Calculated properties

compound; symmetry; system; method; remark; result
Ta5NbW6; Immm; (001) surface, 6.8 Å film; r2SCAN; -; E_vac − E_F 4.86 eV
Hf₂ZrNbS₈; Pm; neutral missing sulfur atom (site 5 of 8), supercell size: 24 atoms, reference: pure elements; r2SCAN; doubtful: it includes the strain energy of another functional's geometry; E_f 3.69 eV
Mg₃CdZn₂Te₆; Cm; -; AM05; doubtful: it includes the strain energy of another functional's geometry; E_form -0.59 eV atom⁻¹
Sc₆RuTe₂; P31m; hafnium substitutional on scandium (11-fold site), 1 out of 18; PBEsol; -; average DOS within approximately ±0.4 eV of the Fermi level 0.933 states/eV per atom
kesterite Cu₂ZnGeS₄; -; arsenic substitutional on germanium, 1 out of 4; vdW-DF2; doubtful: it includes the strain energy of another functional's geometry; substitution energy E_sub 1.17 eV
(010)-oriented Au₆Ag₅Ge surface; C2/m; film 13.0 angstroms in thickness; HSE06; -; calculated band gap 0.00 eV
LaIr2Ge2; P4/nmm; (100) surface, 8.5 Å film; HSE06; -; E_vac − E_F 4.02 eV
RuAl₂; I4/mmm; beryllium substitutional on aluminum, 1 out of 18; r2SCAN; -; substitution energy E_sub 0.87 eV